{"compound": "trigonal TaW4MoN6", "space_group": "P3m1", "system": "point defect C(N) (site 2 of 6), 1 in 24", "method": "r²SCAN", "density of electronic states g(E) within roughly 0.4 eV on either side of the Fermi level [states/eV per atom]": 0.639}
{"compound": "USbAs", "space_group": "P4/nmm", "method": "GGA-PBEsol", "net spin moment [μB/atom]": 0.47}
{"compound": "PuOBr", "space_group": "P4/nmm", "system": "(100) surface, 4.0 Å film", "method": "HSEsol", "net spin moment [μB/atom]": 1.67}
{"compound": "rock-salt yttrium monophosphide", "space_group": "Fm-3m", "system": "point defect S(P), 1 in 16", "method": "LDA", "density of electronic states g(E) within roughly 0.4 eV on either side of the Fermi level [states/eV per atom]": 0.133}
{"compound": "SrScHfPt2", "system": "thin (100)-oriented layer, about 9 Å thick, with Ir for the outermost Pt", "method": "HSE", "calculated electronic band gap [eV]": 0.00}
{"compound": "Bi2Sb2S3Te3", "system": "point defect Bi(Te)⁰ (next to 2 Bi and 1 Sb) in a sheet, 20-atom cell, from the pure elements", "method": "HSE", "remark": "doubtful: it includes the strain energy of another functional's geometry", "E_form [eV]": 1.08}
{"compound": "cubic MgO2 (magnesium peroxide)", "space_group": "Pa-3", "system": "point defect Ta(Mg), 1 in 8", "method": "LDA", "total spin moment ms of the cell [μB]": 3, "maximum local spin moment [μB]": 0.441}
{"compound": "monoclinic Ba2ZnBi2", "space_group": "C2/c", "system": "point defect In(Zn), 1 in 6", "method": "r²SCAN", "ΔE_sub [eV]": 0.46}
{"compound": "triclinic FrSbO3", "space_group": "P-1", "system": "point defect V(O)⁰, 30-atom cell, from the pure elements", "method": "GGA-PBEsol", "remark": "doubtful: the cell isn't fully relaxed", "E_form [eV]": 3.49}
{"compound": "tetragonal CaAg2AlS4", "space_group": "I-42m", "system": "point defect V(Al)⁰, 32-atom cell, from the pure elements", "method": "SCAN", "remark": "doubtful: it includes the strain energy of another functional's geometry", "E_form [eV]": 5.80}
{"compound": "orthorhombic Al5AsSe4", "space_group": "Immm", "method": "r2SCAN-L", "density of electronic states g(E) within roughly 0.4 eV on either side of the Fermi level [states/eV per atom]": 0.336}
{"compound": "monoclinic AgCu4", "space_group": "C2/m", "system": "(001) face, 12.4 Å film", "method": "GGA-PBEsol", "E_vac − EF [eV]": 4.40}
{"compound": "Sc4InC2S", "space_group": "P-6m2", "system": "neutral S-on-In antisite, 32-atom cell, from the pure elements", "method": "r²SCAN", "E_form [eV]": -1.22}
{"compound": "In3Ga2AsSb4", "space_group": "Imm2", "system": "(100) surface, 6.7 Å film", "method": "HSE", "electron affinity (EA) [eV]": 4.34}
{"compound": "Au5Cu", "space_group": "P-62m", "system": "neutral Cu vacancy, 36-atom cell", "method": "GGA-PBEsol", "density of electronic states g(E) within roughly 0.4 eV on either side of the Fermi level [states/eV per atom]": 0.341}
{"compound": "Hf2PtSe3Te3", "system": "point defect S(Se) (site 2 of 3) in a sheet, 1 in 9", "method": "HSE", "calculated widest gap in the density of states around EF [eV]": 0.963, "calculated HOMO-LUMO energy gap ΔEHL [eV]": 0.963}
{"compound": "monoclinic In2GaAl2As5", "space_group": "C2/m", "method": "PET-MAD-S 1.6 (machine-learned potential)", "V/N [Å³ per atom]": 20.2}
{"compound": "rhombohedral SrAl", "space_group": "R-3m", "system": "(11-20) face, 8.9 Å film", "method": "LDA", "remark": "doubtful: it includes the strain energy of another functional's geometry", "surface energy per unit area [J/m2]": 0.74}
{"compound": "trigonal Hf2CrN3", "space_group": "P-3m1", "method": "HSE", "maximum local spin moment [μB]": 2.381}
{"compound": "trigonal InGaPSb", "space_group": "P3m1", "system": "point defect S(P), 1 in 9", "method": "r²SCAN", "remark": "doubtful", "ΔE_sub [eV]": 0.07}
{"compound": "rhombohedral In4P3As", "space_group": "R3m", "system": "(11-20) face, 6.3 Å film", "method": "HSE12", "electron affinity (EA) [eV]": 4.28}
{"compound": "tetragonal LaRu2P2", "space_group": "I4/mmm", "method": "r²SCAN", "density of electronic states g(E) within roughly 0.2 eV on either side of the Fermi level [states/eV per atom]": 0.461}
{"compound": "tetragonal TaTiSi", "space_group": "P4/mbm", "method": "GGA-PBEsol", "E_f [eV per atom]": -0.70}
{"compound": "orthorhombic FrGaP", "space_group": "Immm", "system": "(100) face, 5.8 Å film", "method": "GGA-PBEsol", "surface energy per unit area [J/m2]": 0.63}